Computed values

| compound | space group | method | remark | formation energy [eV/atom] |
|---|---|---|---|---|
| orthorhombic ReFeB₂ | Amm2 | SCAN | doubtful: it includes the strain energy of another functional's geometry | -0.2 |
| tetragonal Rb₂MoI₄Br₂ | I4/mmm | MACE-MPA-0 (machine-learned potential) | doubtful: it relaxed to a cell whose proportions differ from the given one's by over 8% | -1.1 |
| rhombohedral InGa₂B₂As₅ | R3m | r2SCAN+D3(BJ) | - | 0.0 |
| orthorhombic RbBa₂TaO₅ | Immm | PBEsol | - | -2.7 |
| tetragonal AgTl₄AlSe₈ | P4̄2m | SevenNet-l3i5 (machine-learned potential) | - | -0.3 |
| cubic Sr₂Au | Fm3̄m | LDA | - | -0.5 |
| orthorhombic CsMgZn₃Bi₃ | Pmm2 | r2SCAN | - | -0.2 |
| monoclinic LiTe₂S | Cm | optB88-vdW | doubtful: it includes the strain energy of another functional's geometry | -0.4 |
| MgZn3Se3Te | R3m | LDA | - | -0.7 |
| trigonal PbGeSi₄ | P3m1 | r2SCAN | - | 0.2 |
| rhombohedral Li₂TlBiBr₆ | R3̄ | PET-OMat-S (machine-learned potential) | - | -1.2 |
| monoclinic ordered Ga₀.₅Al₀.₅P | P2₁/m | LDA | - | -0.3 |
| Ru7Al | Fm-3m | RPA@r2SCAN | - | 0.0 |
| CaAuPtGe2 | I-4m2 | PBEsol | - | -0.6 |
| tetragonal ordered Mg₀.₈Zn₀.₂O | I4/m | LDA | doubtful: it includes the strain energy of another functional's geometry | -2.8 |
| trigonal BaAlSb₂O₈ | P3̄m1 | SCAN+rVV10 | - | -1.9 |
| HfAg2In | Fm-3m | LDA+SOC | doubtful: it includes the strain energy of another functional's geometry | -0.1 |
| Ti3Ag4 | I4/mmm | AM05 | doubtful: it includes the strain energy of another functional's geometry | 0.0 |
| monoclinic Au₂Ga₂Se₃Te | C2 | r2SCAN+D3(BJ) | doubtful: it includes the strain energy of another functional's geometry | -0.3 |
| tetragonal BeCdHg₂Te₄ | P4̄2m | r2SCAN | - | -0.3 |
| orthorhombic La₃YAs₄ | Cmmm | vdW-DF2 | - | -1.6 |
| rhombohedral YZrAs₂ | R3̄m | PET-OMAD-S (machine-learned potential) | - | -1.4 |
| orthorhombic Sc₄InAlN₆ | Amm2 | PBEsol | - | -1.5 |
| cubic Cr₃Ir | Pm3̄n | r2SCAN | - | 0.1 |